Computed values

clean anatase TiO2(101) surface, ordered monolayer of the amine C6H7N (R-NH2 → RNH2*, R = phenyl), grafting density 3.45 molecules/nm², 2 per simulation cell by rev-vdW-DF2 (remark: this kind of calculation missed its lab check; such tilts were far too large) => average cant angle of the tails, measured from the surface normal 50 degrees
bare (0001) surface of α-Al2O3, ordered monolayer of the phosphonic acid C4H11O3P (R-PO(OH)2 → RPO3H* + H*, R = butyl, H* on a surface anion), grafting density 3.41 molecules/nm², 2 per simulation cell by rev-vdW-DF2 (remark: this kind of calculation missed its lab check; such tilts were far too large; protons moved, so the layer isn't quite the equation's product; includes a rearrangement of the surface) => average cant angle of the tails, measured from the surface normal 41.5 degrees
bare monoclinic HfO2(001), ordered monolayer of the alcohol C8H18O (R-OH → RO* + H*, R = octyl, H* on a surface anion), 2.53 molecules per nm², 2 per cell by rev-vdW-DF2 (remark: this kind of calculation missed its lab check; such tilts were far too large) => average cant angle of the tails, measured from the surface normal 63.5 degrees
bare TiN(100), ordered monolayer of the phosphonic acid C4H11O3P (R-PO(OH)2 → RPO3* + H2, R = butyl), 3.2 molecules per nm², 2 per cell by rev-vdW-DF2 (remark: this kind of calculation missed its lab check; such tilts were far too large) => average cant angle of the tails, measured from the surface normal 69 degrees